Calculated properties

Al-substituted Ge (Fd-3m, dopant site fraction 3.12%, dopant density 1.4×10²¹ cm⁻³), periodic array of neutral dopants, at the undoped r2SCAN lattice, no spin-orbit coupling, conduction band edge taken at L
functional: r²SCAN
remark: the same calculation in HSE06 missed its lab check; the band edge that is followed isn't the host's outermost in this method
theoretical shift in bandgap energy from the undoped to the doped crystal (host-like band edges): 0.005 eV

SiGe (F-43m) at 6.25% Sb occupancy of the Ge site (1.5×10²¹ Sb atoms per cm³), ordered alloy, periodic array of neutral dopants, at the undoped r2SCAN lattice, no spin-orbit coupling
functional: TASK on r2SCAN geometries
remark: the same calculation in HSE06 missed its lab check
theoretical shift in bandgap energy from the undoped to the doped crystal (host-like band edges): -0.057 eV

hexagonal SiC (4H, P6₃mc) with 1.3×10²¹ Al atoms/cm³ occupying 2.78% of the C positions, periodic array of neutral dopants, site beside 4 Si (quasi-cubic), at the undoped r2SCAN lattice, site symmetry 3m, no spin-orbit coupling
functional: TASK on r2SCAN geometries
remark: not checked against measurements; another form is close in energy, and other methods may prefer it
theoretical shift in bandgap energy from the undoped to the doped crystal (host-like band edges): 0.251 eV

InGaZnO4:F (R3m) at a doping concentration of 7.7×10²⁰ cm⁻³ (1.56% of O replaced), crystal with Ga and Zn in separate layers, periodic array of neutral dopants, site beside 1 Ga and 3 Zn, at the undoped r2SCAN lattice, site symmetry 3m, no spin-orbit coupling
functional: LAK on r2SCAN geometries
remark: the same calculation in HSE06 missed its lab check; another form is close in energy, and other methods may prefer it
theoretical shift in bandgap energy from the undoped to the doped crystal (host-like band edges): 0.010 eV